DFT results

Within PBEsol, rhombohedral ordered In0.5Al1.5O3 (space group R-3, #148) is found to have a double refraction (ne − no) of -0.111.
Within PET-OMat-S (machine-learned potential), monoclinic Co4PdPt (space group P2/m, #10) is found to have a K0 of 195 GPa.
Within SCAN+rVV10, tetragonal OPb2SnSr (space group P4/mmm, #123) (with the lattice vectors of Ba2SrSnO) (remark: doubtful) is found to have an average DOS within approximately ±0.2 eV of the Fermi level of 0.279 states/eV per atom.
Ta2TiSi3C6 (space group P3m1) (+2.4% shear strain between [0001] and [11-20]) was studied in MACE-MPA-0 (machine-learned potential), where its strain energy equals 1.135 meV atom⁻¹ and its shear stress σs equals 1.247 GPa.